First-principles data

Task: estimate the r²SCAN result for monoclinic Sr2MnO3 [C2/c] (under biaxial strain of +2% in the (001) plane) (remark: not the ground state).
Answer: longest distance from Sr to its first shell of neighbours 2.811 Å and strain normal to the (001) plane -1.569 %

Task: estimate the GGA-PBEsol result for tetragonal MgCoNi2B [P4/mmm] (remark: without LO-TO splitting).
Answer: top optical phonon 675 cm⁻¹

Task: estimate the BLYP result for tetragonal Co3Cu5 [P4mm] (remark: doubtful: it includes the strain energy of another functional's geometry).
Answer: energy of formation 0.14 eV per atom

Q: What does HSE give for tetragonal VGe2 [I4/mmm]?
A: The density of states within about 0.2 eV of the Fermi level is 0.318 states/eV per atom and the mean Fermi velocity is 6.598 10⁵ m/s.

Q: What does SCAN+rVV10 give for Pb2FeTaO6 [Pmm2] (remark: not the ground state)?
A: The volume is 13.0 Å³ per atom.

Q: What does r2SCAN+rVV10 give for monoclinic LiFeI4 [P2/m] (spin-restricted)?
A: The volume is 29.9 Å³ per atom.

Q: What does MGGAC give for trigonal Co6N [P-31m] (spin-restricted)?
A: The density of states within about 0.2 eV of the Fermi level is 2.129 states/eV per atom.

Q: What does HSE give for monoclinic Zn4SeTe2S [Cm]?
A: The mean electron mass is 0.16 electron masses.

Q: What does HSE give for triclinic Ag2Zn2AlGaSe6 [P1]?
A: The theoretical band gap is 1.31 eV.

Q: What does r2SCAN+rVV10 give for monoclinic Nb4Te7Se [Cm]?
A: The theoretical band gap is 0.00 eV.

Task: estimate the rev-vdW-DF2 result for trigonal Ta2CSeTe [P3m1] (remark: without LO-TO splitting).
Answer: top optical phonon 583 cm⁻¹

Q: What does HSE give for monoclinic RuAsSe [P21] ((001)-plane biaxial strain: +3%, cell clamped out of plane)?
A: The mean distance to the nearest neighbour is 2.456 Å, the shortest distance from Se to its first shell of neighbours is 2.426 Å and the longest distance from Se to its first shell of neighbours is 2.640 Å.

Q: What does GGA-PBEsol give for monoclinic Co2Pt5Ni3 [C2/m] (under biaxial strain of +0.8% in the (001) plane)?
A: The density of states within about 0.2 eV of the Fermi level is 1.271 states/eV per atom, the spin polarisation near the Fermi level is -56.40 %, the largest spin moment on one atom is 1.918 μB, the energy relative to the unstrained cell is 1.953 meV/atom and the mean in-plane stress, positive in tension is 3.109 GPa.

Task: estimate the HSE result for α-B (ε_[11-20] = +1.6%, uniaxial).
Answer: lattice constant a 4.882 Å, lattice constant c 12.49 Å, density 2.482 g/cm³, mean distance to the nearest neighbour 1.719 Å, shortest distance from B to its first shell of neighbours 1.666 Å and longest distance from B to its first shell of neighbours 2.060 Å
Experiment gives unstrained B (α-rhombohedral, R-3m) a = 4.908, c = 12.567 Å (hexagonal axes). Experiment gives unstrained B (β-rhombohedral, R-3m) a density of 2.35 g/cm³ (298 K, 99.5% purity).

Task: estimate the r²SCAN result for orthorhombic In6AlPSb6 [Imm2].
Answer: density 5.350 g/cm³, mean distance to the nearest neighbour 2.722 Å, lattice constant a 4.513 Å, lattice constant b 31.89 Å, lattice constant c 6.372 Å and mean distance from the In site to its 4 nearest neighbours 2.801 Å

Task: estimate the GGA-PBEsol result for In5Al3P4Sb4 [R3m] (on the lattice of In5Al3As4Sb4).
Answer: theoretical band gap 0.00 eV

Q: What does revTPSS give for orthorhombic Ca3ScNSb2 [Immm] (remark: doubtful: it includes the strain energy of another functional's geometry)?
A: The energy of formation is -1.25 eV per atom.

Q: What does HISS give for orthorhombic Ni3Sb2 [Ibam] (under biaxial strain of +1% in the (001) plane)?
A: The theoretical band gap is 0.00 eV.

Task: estimate the GGA-PBEsol result for Sr4Al6O12S [I-43m].
Answer: shear modulus (Hill average) 28.54 GPa, Young's modulus (Hill average) 77.21 GPa, elastic constant C11 117.1 GPa, elastic constant C12 72.40 GPa and elastic constant C44 33.63 GPa

Task: estimate the r2SCAN-L result for monoclinic ZnCdSbN3 [Cm] (remark: doubtful: the gap is so narrow that the bands may be crossed or inverted).
Answer: theoretical band gap 0.07 eV

Q: What does r²SCAN give for tetragonal TaW6Ti [P4/mmm]?
A: The bulk modulus is 275 GPa.

Q: What does HSE give for tetragonal Ba4Bi2S [I4/mmm] (at 3 gigapascals) (remark: doubtful: two programs disagree under PBEsol)?
A: The mean electron mass is 0.26 electron masses.

Task: estimate the HISS result for tetragonal Fe7Pd9 [I4/mmm] (remark: not the ground state).
Answer: volume 14.9 Å³ per atom

Q: What does r²SCAN give for orthorhombic RuCrAs2 [Pmc21]?
A: The net moment is 0.74 μB per atom.

Task: estimate the GGA-PBEsol result for fluorite-type TiH2 (ε_[110] = +1%, uniaxial) (remark: doubtful: the cells may differ in a second way, such as a distortion that only some of them made, so their differences needn't come from the stated change; without LO-TO splitting).
Answer: top optical phonon 1363 cm⁻¹

Q: What does HSE give for delta-K3AlF6 (under biaxial strain of -2% in the (001) plane)?
A: The density is 2.766 g/cm³, the mean distance to the nearest neighbour is 2.107 Å, the shortest distance from F to its first shell of neighbours is 1.795 Å, the longest distance from F to its first shell of neighbours is 1.824 Å and the strain normal to the (001) plane is 0.735 %.

Q: What does r²SCAN give for tetragonal La2Y2Ge2O [I4/mmm]?
A: The energy of formation is -1.59 eV per atom.

Task: estimate the LDA result for orthorhombic LaCrC2 [Amm2].
Answer: theoretical band gap 0.00 eV

Task: estimate the r2SCAN-L result for monoclinic Pt2MoS6 [C2/m].
Answer: net moment 0.22 μB per atom

Q: What does HSE give for NpCuNO [P4/nmm]?
A: The net moment is 0.75 μB per atom.

Q: What does GGA-PBEsol give for Ni7AlGe2 [I4/mmm] (-0.75% biaxial strain in the (001) plane)?
A: The density of states within about 0.2 eV of the Fermi level is 0.500 states/eV per atom, the energy relative to the unstrained cell is 0.787 meV/atom and the mean in-plane stress, positive in tension is -1.090 GPa.

Q: What does HSE give for orthorhombic Ag5Al7 [Amm2]?
A: The energy of formation is -0.02 eV per atom.